Q: What does PBEsol give for cubic perovskite TiPbO3?
A: The calculated bandgap is 1.55 eV.

Q: What does HSE06@PBE give for AlGa4P5 (space group Imm2, no. 44) (under biaxial strain of -1.5% in the (010) plane)?
A: The calculated bandgap is 2.09 eV.

Experimentally, CsF (Fm-3m) has a band gap of 9.9 eV (rocksalt).
Task: estimate the r²SCAN result for rock-salt CsF (space group Fm-3m).
Answer: calculated bandgap 6.12 eV

Q: What does HSE06 give for Mn2PCl (space group P-6m2, no. 187) (using the Mn2AsCl cell parameters)?
A: The calculated bandgap is 1.97 eV.